{"formula": "polar Pca2₁ ZrO₂ containing Mg on 3.12% of cation sites together with compensating O-site vacancies on 1.56% of O sites", "case": "+1% biaxially strained (001) film, disorder represented by a single Zr₃₁MgO₆₃ SQS, concerted polarization flip via Pbcm as the oxygens pass between cations from one side of their plane to the other", "xc": "DFT-PBEsol", "remark": "not checked against measurements", "ΔE_sw (switching barrier) [meV per formula unit]": 133.5, "energy difference between the reversed and initial states at fixed dopant positions [meV per formula unit]": 0.0, "half the switched polarization along c [μC cm⁻²]": 66.6}
{"formula": "In-doped wurtzite Al₀.₆₇Sc₀.₃₃N with In on 4.17% of cation sites", "case": "cell relaxed to zero stress, single Al₃₀Sc₁₆In₂N₄₈ SQS, lowest-energy polarization inversion path found with no imposed uniformity, 48 f.u.", "xc": "DFT-r2SCAN", "remark": "not checked against measurements", "ΔE_sw (switching barrier) [meV per formula unit]": 64.4}
{"formula": "La/F co-substituted polar orthorhombic ZrO₂, La at 3.12% of the cation sublattice and F at 1.56% of the anion sublattice", "case": "fully relaxed, one Zr₃₁LaO₆₃F SQS, uniform shift-across (SA) switching path through Pbcm, O passing through the cation planes", "xc": "DFT-PBEsol", "remark": "not checked against measurements", "ΔE_sw (switching barrier) [meV per formula unit]": 132.0, "energy difference between the reversed and initial states at fixed dopant positions [meV per formula unit]": -0.1, "half the switched polarization along c [μC cm⁻²]": 65.8}
{"formula": "polar orthorhombic (Pca21) ZrO2 with In on 3.12% of the cation sites and Ta on 3.12% of the cation sites", "case": "stress-free, one quasi-random Zr30InTaO64 cell, uniform polarization reversal with the polar and spacer layers swapping roles", "xc": "DFT-PBEsol", "remark": "not checked against measurements; another path to the same state is lower", "ΔE_sw (switching barrier) [meV per formula unit]": 95.4}
{"formula": "polar orthorhombic (Pca21) ZrO2 with Pb on 3.12% of the cation sites and compensating vacancies on 1.56% of the O sites", "case": "stress-free, one quasi-random Zr31PbO63 cell, lowest unconstrained path found for polarization reversal in 32 formula units", "xc": "DFT-PBEsol", "remark": "not checked against measurements", "ΔE_sw (switching barrier) [meV per formula unit]": 37.3}
{"formula": "In-doped wurtzite AlN with In on 33.3% of cation sites", "case": "(0001) layer, +1% biaxial strain, one quasi-random Al₃₂In₁₆N₄₈ structure, lowest polarization-inversion path found with no constraint on the path, 48 formula units", "xc": "r2SCAN+rVV10", "remark": "not checked against measurements", "ΔE_sw (switching barrier) [meV per formula unit]": 88.6}
{"formula": "polar Pca2₁ ZrO₂ containing Gd on 6.25% of cation sites together with compensating O-site vacancies on 1.56% of O sites", "case": "+1% biaxially strained (001) film, disorder represented by a single Zr₃₀Gd₂O₆₃ SQS, concerted polarization flip, polar and spacer layers exchanging roles", "xc": "r2SCAN+rVV10", "remark": "not checked against measurements", "ΔE_sw (switching barrier) [meV per formula unit]": 21.5, "energy difference between the reversed and initial states at fixed dopant positions [meV per formula unit]": 2.3, "half the switched polarization along c [μC cm⁻²]": 44.3}
{"formula": "polar o-HfO₂ co-doped on the cation sublattice with Gd (3.12%) and Nb (3.12%)", "case": "zero stress, single Hf₃₀GdNbO₆₄ SQS, homogeneous polarization switching via the tetragonal phase", "xc": "DFT (LDA)", "remark": "not checked against measurements", "ΔE_sw (switching barrier) [meV per formula unit]": 69.4, "energy difference between the reversed and initial states at fixed dopant positions [meV per formula unit]": -1.9, "half the switched polarization along c [μC cm⁻²]": 56.7}